Relaxed structures from a DFT study of B on Ga's site next to interstitial Ga in GaN (P63mc)

They can include metastable forms, forms that only their symmetry keeps from distorting, and reference structures, such as a clean host or a free molecule. Many lattices were held, and may come from another functional. Learned potentials proposed many of the starting structures, and made any amorphous part.

A supercell with the defect (1 B, 78 Ga and 78 N atoms, net moment 1 μB), relaxed in HSE06:
157
Lattice="11.1438 -2.7574 5.1846 -1.592 -8.2721 10.3692 6.3679 -5.5148 -10.3692" pbc="T T T"
N 7.943 -6.43 -8.378
Ga 6.357 -7.352 -7.761
N 9.56 -7.358 -5.833
N 12.732 -7.356 -5.839
N 6.362 -7.346 -5.812
N 4.777 -4.58 -5.822
Ga 6.36 -9.183 -5.183
Ga 4.775 -6.418 -5.181
Ga 7.971 -6.444 -5.191
Ga 11.146 -6.437 -5.193
N 6.336 -9.151 -3.233
N 9.56 -9.193 -3.23
N 12.744 -9.185 -3.231
N 15.913 -9.19 -3.224
N 7.984 -6.469 -3.238
N 4.763 -6.408 -3.229
N 11.156 -6.439 -3.235
N 6.429 -3.772 -3.242
N 3.17 -3.654 -3.221
Ga 4.77 -10.105 -2.595
Ga 11.163 -10.09 -2.589
Ga 14.328 -10.111 -2.587
Ga 7.924 -10.035 -2.596
Ga 9.572 -7.362 -2.591
Ga 6.359 -7.322 -2.602
Ga 12.746 -7.349 -2.591
Ga 15.92 -7.349 -2.597
Ga 8.009 -4.652 -2.592
Ga 4.78 -4.571 -2.585
Ga 2.89 -1.919 -2.428
N 6.37 -7.334 -0.651
N 6.378 -12.873 -0.635
N 4.781 -10.109 -0.641
N 7.957 -10.086 -0.643
N 11.159 -10.09 -0.635
N 14.332 -10.104 -0.634
N 3.187 -7.349 -0.64
N 9.558 -7.349 -0.636
N 12.744 -7.34 -0.634
N 4.768 -4.583 -0.634
N 7.962 -4.6 -0.638
N 11.142 -4.596 -0.644
N 9.563 -12.752 -0.512
N 3.089 -1.9 -0.512
Ga 4.773 -11.958 -0.023
Ga 14.332 -11.945 0.002
Ga 3.188 -9.189 -0.011
Ga 6.371 -9.168 -0.018
Ga 9.557 -9.185 0.002
Ga 12.747 -9.175 0.001
Ga 4.782 -6.424 -0.012
Ga 7.964 -6.434 0.005
Ga 11.146 -6.43 0.002
Ga 14.333 -6.407 -0.004
Ga 6.366 -3.681 0.014
Ga 9.549 -3.677 -0.003
Ga 7.93 -11.909 0.051
Ga 11.178 -11.91 0.055
Ga 3.166 -3.719 0.057
Ga 1.543 -0.911 0.057
N 9.543 -14.703 1.905
N 4.777 -11.972 1.921
N 3.196 -9.192 1.943
N 6.392 -9.177 1.924
N 1.596 -6.427 1.941
N 4.791 -6.427 1.937
N 9.501 -3.671 1.948
N 7.943 -11.937 1.986
N 11.158 -11.938 1.991
N 14.325 -11.941 1.956
N 9.557 -9.191 1.955
N 12.736 -9.191 1.953
N 7.957 -6.434 1.959
N 11.133 -6.436 1.96
N 3.179 -3.697 1.994
N 6.35 -3.679 1.962
Ga 4.817 -10.132 2.511
Ga 3.193 -7.331 2.543
Ga 6.362 -12.867 2.61
Ga 9.549 -12.876 2.57
Ga 12.742 -12.865 2.604
Ga 7.966 -10.101 2.601
Ga 11.145 -10.103 2.602
Ga 14.33 -10.104 2.591
Ga 6.366 -7.354 2.592
Ga 9.544 -7.357 2.598
Ga 12.72 -7.369 2.596
Ga 1.581 -4.597 2.608
Ga 4.773 -4.603 2.611
Ga 7.931 -4.597 2.599
Ga 11.057 -4.596 2.597
Ga 3.19 -1.836 2.574
Ga 6.349 -1.829 2.569
N 4.86 -10.155 4.425
N 14.324 -15.633 4.536
N 9.556 -12.877 4.532
N 7.984 -10.112 4.548
N 11.146 -10.11 4.546
N 12.722 -7.363 4.548
N 3.184 -7.321 4.483
N 6.382 -12.879 4.553
N 12.741 -12.87 4.552
N 6.361 -7.36 4.552
N 9.545 -7.353 4.552
N 1.583 -4.589 4.555
N 4.776 -4.605 4.563
N 7.947 -4.601 4.552
N 11.115 -4.595 4.553
Ga 3.231 -9.215 4.924
Ga 12.733 -14.715 5.166
Ga 7.972 -11.954 5.178
Ga 11.139 -11.951 5.166
Ga 4.796 -11.95 5.172
Ga 6.384 -9.206 5.171
Ga 9.563 -9.19 5.191
Ga 12.73 -9.197 5.179
Ga 1.6 -6.43 5.183
Ga 4.764 -6.447 5.189
Ga 7.951 -6.438 5.192
Ga 11.135 -6.433 5.192
Ga 3.184 -3.677 5.181
Ga 6.363 -3.674 5.183
Ga 9.531 -3.678 5.193
B 3.452 -9.346 6.906
N 12.739 -14.718 7.116
N 7.983 -11.959 7.137
N 11.144 -11.944 7.117
N 6.488 -9.194 7.129
N 9.599 -9.186 7.142
N 7.953 -6.434 7.147
N 11.14 -6.429 7.145
N 1.537 -6.335 7.132
N 4.764 -6.435 7.155
Ga 12.726 -12.878 7.72
Ga 9.569 -12.876 7.772
Ga 5.014 -10.244 7.811
Ga 8.039 -10.122 7.783
Ga 11.171 -10.115 7.779
N 2.641 -8.876 7.832
Ga 0.001 -7.352 7.779
Ga 6.367 -7.367 7.79
Ga 9.552 -7.352 7.78
Ga 3.115 -7.056 7.941
N 12.711 -12.874 9.661
N 4.803 -10.122 9.744
N 7.973 -10.11 9.737
N 11.154 -10.113 9.737
N 9.551 -7.353 9.734
N 6.368 -7.348 9.742
Ga 3.152 -9.171 10.26
Ga 11.145 -11.954 10.363
Ga 6.377 -9.186 10.384
Ga 9.562 -9.191 10.378
N 11.026 -11.948 12.315
N 6.364 -9.183 12.331
N 9.546 -9.186 12.33
Ga 7.951 -10.109 12.956
